DFT results

| Crystal | Space group | Theory | Volume [Å^3/atom] |
|---|---|---|---|
| rhombohedral BaPdBr6 | R-3, no. 148 | r²SCAN | 32.5 |
| Pd2AgHg | I4/mmm | r²SCAN | 16.7 |